reaction SiH3N(CH3)2* → N(CH3)2* + SiH3* on Si-terminated MnP-type RhSi(011) (axes b < a < c) precovered with 7.6 Cl per nm², lateral cell area: 1.58 nm² by rev-vdW-DF2 → N-Si bond length in the transition state (breaking bond) 2.29 Å, TS imaginary mode frequency with a frozen slab (absolute value) 102 1/cm, net Bader charge of the adsorbate at the transition state -0.15 e, ZPVE correction to the forward barrier height -0.06 eV
Br/Si(111), coverage 2.6 Br nm⁻², adsorbed on the clean 2×2 adatom/rest-atom reconstruction, reaction 1/2 Br2(g) → Br(surface), A = 1.53 nm² per surface cell by rev-vdW-DF2//r²SCAN+rVV10 (remark: r2SCAN+rVV10 missed its lab check on metals) → avg. reaction energy, zero to current coverage -2.22 eV, interval-averaged reaction energy (coverage from 1.3/nm² to the current coverage) -2.26 eV
a-Ga2O3, 72 Ga atoms, defect-free, melt-quenched sample 7 by r²SCAN (remark: such values missed their lab check; a learned potential made the glass) → absolute gallium-71 quadrupolar coupling C_Q averaged over all gallium atoms 16.6 MHz, mean gallium-71 quadrupolar coupling magnitude C_Q for the 37 atoms with 4 oxygen nearest neighbours 16.6 MHz, mean gallium-71 quadrupolar coupling magnitude C_Q for the 29 atoms with 5 oxygen nearest neighbours 16.8 MHz, mean gallium-71 quadrupolar coupling magnitude C_Q for the 6 atoms with 6 oxygen nearest neighbours 15.6 MHz
rutile GeO2 (space group #136), Ge vacancy complexed with Si replacing Ge, charge -3, spin 1/2, about C1 symmetry, nucleus: Ge with 6 O at 1.74 to 1.95 Å, 1.93 Å from the atom with the most spin by HSE (remark: the isotropic part lacks core polarization) → smallest-magnitude principal value of the ⁷³Ge hyperfine tensor 8.95 MHz, intermediate-magnitude principal value of the ⁷³Ge hyperfine tensor 8.98 MHz, germanium-73 hyperfine interaction along the principal axis of strongest coupling 9.76 MHz
bilayer of WSiGeN4 (N-Si-N-W-N-Ge-N from the bottom) on WSi2N4 midway between AbBcBbA BcCaCcB and AbBcBbA CaAbAaC stacking, sites labeled bottom to top, uppercase for anions and lowercase for cations, strained to the same lattice parameter by optB86b-vdW (remark: not checked against measurements) → relative stacking energy (reference: AbBcBbA BcCaCcB) 12.67 meV per unit cell, vertical separation between the closest atomic planes of neighboring layers 3.077 Å, electrostatic potential difference (vacuum above minus vacuum below) -541.2 mV
amorphous oxide of Ga and Zn in the atomic ratio 5:1, Ga atom (bonded to 4 O; 3.07 Å from the defect) at an O vacancy with one H 2.2 Å away (charge -1; as H on metal; the missing O was bonded to 2 Ga and 1 Zn; the metals nearest to the vacant site are Ga at 1.4 Å, Ga at 1.6 Å, Zn at 2.4 Å, Ga at 2.7 Å and Zn at 3.1 Å) by HSE06 on r²SCAN geometries (remark: such values missed their lab check; a learned potential made the glass; metals trap two of the electrons; the sign means little, as η is near 1) → C_Q(⁷¹Ga) -19.1 MHz
Ti5Si3 (space group P63/mcm), N trapped at a vacancy of Si, N next to 4 Ti by PBEsol on rescaled r²SCAN geometries (remark: not checked against measurements; a site further from the vacancy may bind it more) → E_b of interstitial N to the vacancy (no ZPE, E_b > 0 for attraction) -0.96 eV, zero-point-corrected vacancy binding energy E_bind of interstitial N (ZPE from r2SCAN, positive when binding is favorable) -0.93 eV
amorphous multicomponent oxide with In, Ga and Zn cations in a mole ratio of 2:1:1, Ga atom (bonded to 4 O and 1 H; to 5 O without the defect; 2.02 Å from the defect) at an O vacancy holding one H (charge -1; as H on metal; the missing O was bonded to 1 In and 2 Ga; nearest metals Ga at 1.9 Å, Ga at 2.0 Å, In at 2.3 Å, In at 3.0 Å and Zn at 3.5 Å) by LAK on r²SCAN geometries (remark: such values missed their lab check; a learned potential made the glass; it may ionize in a larger cell; metals trap two of the electrons, and in HSE06 such forms are almost never as stable as charge +1) → C_Q(⁷¹Ga) 30.8 MHz